C4H5N3O2 (P1) was studied in HSE06+D3, where its theoretical band gap equals 3.39 eV.
Within PBEsol+DMFT, NiMoSb2 (P63/mmc) is found to have a theoretical band gap of 0.00 eV.